At the r²SCAN level, the Ge_Al (q = 0) defect (next to 3 Ge and 1 Pt) in Y2PtAl6Ge4 (No. 166) (52-atom host supercell) shows a density of states within about 0.4 eV of the Fermi energy of 0.254 states/eV per atom.

At the PBEsol level, V5WRu4 (No. 123) shows a lowest ω_opt(Γ) (< 0 if imaginary) of 65.78 1/cm.

According to HSE06, the Li_Zn defect in W2Ir3Zn (No. 123) (1 in every 4 substituted) has a substitution energy of 0.5 eV.

According to LDA, a neutral Zr-on-Al antisite in ZrRuAl (P31m) (27-atom cell) has a density of states within about 0.4 eV of the Fermi energy of 0.677 states/eV per atom.

At the PBEsol level, the W_Au defect in L10 AuCu (No. 123) (1 in every 16 substituted) shows a density of states within about 0.4 eV of the Fermi energy of 0.380 states/eV per atom.

At the PBEsol level, the (10-10) surface of BaSr2Ag6 (P6/mmm) (7.1 Å film) shows a surface energy γ of 0.8 J/m2.

At the HSE06 level, a (100) film of Y2IrSi2 (about 13 Å thick (on the ordered crystal's own axes), with Sc for the outermost Y) shows a density of states within about 0.2 eV of the Fermi energy of 0.457 states/eV per atom.

At the PBEsol+D3(BJ) level, L12 Ag3In (remark: doubtful) shows a density of states within about 0.4 eV of the Fermi energy of 0.326 states/eV per atom.